HSE06 gives a magnesium substitutional on hafnium (Mg_Hf) in monoclinic HfO2 [P21/c] (M_tot = 0 μ_B at q = 0, M_tot = 1 μ_B at q = -1) (remark: one charge is never the lowest (negative U); the carrier changes its orbital on the way; one vibration describes it poorly; the host also self-traps holes; such barriers missed their lab check, and real ones can be far lower) a height of the crossing point above the initial-state minimum in the configuration coordinate diagram, hole capture at q = -1 of 0.57 eV. HISS gives a tungsten substitutional on gallium (W_Ga) in alpha-GaN (M_tot = 1 μ_B at q = +2, M_tot = 2 μ_B at q = +1) (remark: from an extrapolated curve; such barriers missed their lab check, and real ones can be far lower) a height of the crossing point above the initial-state minimum in the configuration coordinate diagram, hole capture at q = +1 of 0.72 eV. r²SCAN gives a cadmium substitutional on silicon (Cd_Si) in alpha-quartz SiO2 [P3221] (spin magnetic moments of 4 and 3 μB in charge states +2 and +1, respectively, metastable in charge state +1) (remark: the same atoms are lower as another defect; the spin is unsure; one charge would lose its carrier to a band; such barriers missed their lab check, and real ones can be far lower) a height of the crossing point above the initial-state minimum in the configuration coordinate diagram, hole capture at q = +1 of 0.64 eV. DD-r²SCAN predicts that Hg on Si's site in β-Si3N4 [P63/m] (net spin 1 μB at charge -3 and 0 μB at charge -4) (remark: it has rearranged away from the named sites; one charge is never the lowest (negative U); an unsure charge correction; such barriers missed their lab check, and real ones can be far lower) has a classical activation energy for electron capture at charge -3, from the CC diagram of 0.04 eV and a Marcus barrier for electron capture in charge state -3 of 0.04 eV. DD-r²SCAN predicts that the vacancy-tin pair (V_O–Sn_In) in ZnGaInO4 [P2/m] (In and O sites in an ordered cation arrangement, the In site with 6 O neighbours (mean distance 2.19 Å), the O site with 3 In + 1 Zn (mean distance 2.12 Å), net moment of 1 μB in charge state +2 and 0 μB in charge state +1) (remark: one charge is never the lowest (negative U); the pair isn't bound at some charges; such barriers missed their lab check, and real ones can be far lower) has a classical activation energy for electron capture at charge +2, from the CC diagram of 0.10 eV, a Marcus barrier for electron capture in charge state +2 of 0.05 eV, a height of the crossing point above the initial-state minimum in the configuration coordinate diagram, hole capture at q = +1 of 0.55 eV and a Marcus-theory energy barrier to hole capture, initial charge +1 of 0.57 eV. HISS predicts that Ag on Si's site in diamond cubic Si [Fd-3m] (net spin 2 μB at charge +1 and 1 μB at charge 0) (remark: the spin is unsure; from an extrapolated curve; such barriers missed their lab check, and real ones can be far lower) has a classical activation energy for electron capture at charge +1, from the CC diagram of 2.33 eV and a height of the crossing point above the initial-state minimum in the configuration coordinate diagram, hole capture at q = 0 of 0.17 eV.